Calculated properties

Sn2CTe6 (space group C222) / DFT-r2SCAN / energy of formation: 0.46 eV/atom
Au2Ag3Zr3 (space group Pmm2) / PET-OMat-S (machine-learned potential) / energy of formation: -0.14 eV/atom
Al2NAs (space group Pmn21) / DFT-PBE / energy of formation: -0.70 eV/atom
In4SeS3 (space group P3m1) / DFT (LDA) / energy of formation: -0.57 eV/atom
Co6NbMo (space group P4/mmm) / DFT-PBEsol / energy of formation: -0.14 eV/atom
δ′-NbN, initial space group P63/mmc / DFT (LDA) (remark: doubtful: it includes the strain energy of another functional's geometry) / energy of formation: -1.56 eV/atom; vs experiment: NbN (hexagonal): formation enthalpy -56.8 kcal/mol
Na2LiInP2 (space group P-4m2) / DFT-PBE / energy of formation: -0.48 eV/atom
Al2WTi (space group P4/mmm) / DFT-PBE / energy of formation: -0.14 eV/atom
ZrTiO4 (space group P-4m2) / TPSS / energy of formation: -3.16 eV/atom; vs experiment: ZrTiO4 (Pbcn): formation enthalpy -2024.1 kJ/mol (298 K)
GeTe (space group Pnma) / PET-OMAD-S (machine-learned potential) (remark: doubtful: it includes the strain energy of another functional's geometry) / energy of formation: -0.05 eV/atom; vs experiment: GeTe (R3m): formation enthalpy -7.8 kcal/mol (298 K)
Zn2AsI (space group R-3m) / PET-MAD-S 1.6 (machine-learned potential) / energy of formation: -0.22 eV/atom
Zn6Te5Se (space group P31m) / MACE-MPA-0 (machine-learned potential) / energy of formation: -0.53 eV/atom
RbInBr4 (space group P21/c) / PET-OMat-S (machine-learned potential) / energy of formation: -1.27 eV/atom
Al3WN4 (space group P-6m2) / DFT-PBEsol / energy of formation: -0.80 eV/atom
Cd3AgAu3Co (space group P4mm) / PET-OMat-S (machine-learned potential) / energy of formation: 0.03 eV/atom
Ga4InP3Sb2 (space group Cm) / DFT-r2SCAN (remark: doubtful: it includes the strain energy of another functional's geometry) / energy of formation: -0.33 eV/atom
Sn8AuSb (space group C222) / DFT-PBEsol (remark: doubtful: it includes the strain energy of another functional's geometry) / energy of formation: -0.02 eV/atom
antiperovskite Mn3ZnC (space group Pm-3m), spins ferromagnetic / DFT-PBE / energy of formation: -0.03 eV/atom
PbSnF4 (space group R-3m) / MS2 (remark: doubtful: it includes the strain energy of another functional's geometry) / energy of formation: -2.25 eV/atom
FeNb4Si (space group P4/mcc) / DFT-PBE / energy of formation: -0.31 eV/atom
AlScAs2 (space group P4/mmm) / SevenNet-l3i5 (machine-learned potential) / energy of formation: -0.72 eV/atom
Cu3AgN (space group Pm-3m) / rVV10 (remark: doubtful: it includes the strain energy of another functional's geometry) / energy of formation: 0.28 eV/atom
NiPtAl4Li2 (space group R-3m) / DFT-PBE / energy of formation: -0.65 eV/atom
NbTiN2Br2 (space group P-6m2) / DFT-PBEsol / energy of formation: -0.76 eV/atom
TaAs (space group I4_1md) / revPBE (remark: doubtful: it includes the strain energy of another functional's geometry) / energy of formation: -0.47 eV/atom
Ge2Si5C5 (space group Cm) / MS2 (remark: doubtful: it includes the strain energy of another functional's geometry) / energy of formation: 0.62 eV/atom
zinc-blende SiC / PET-OMat-S (machine-learned potential) / energy of formation: -0.27 eV/atom; vs experiment: formation enthalpy -65.3 kJ/mol (cubic, beta, 298.15 K)
PtSnS2Se2, free-standing 2D crystal / DFT-r2SCAN / energy of formation: -0.47 eV/atom
VTaC2 (space group R-3m) / DFT-PBE / energy of formation: -0.54 eV/atom
Ti2WHfO8 (space group Cm) / DFT-PBE (remark: doubtful: it includes the strain energy of another functional's geometry) / energy of formation: -2.80 eV/atom
ZnPb3S2Se2 (space group P3m1) / MACE-MPA-0 (machine-learned potential) / energy of formation: -0.44 eV/atom
Pb2SeS (space group P-4m2) / MACE-MPA-0 (machine-learned potential) / energy of formation: -0.39 eV/atom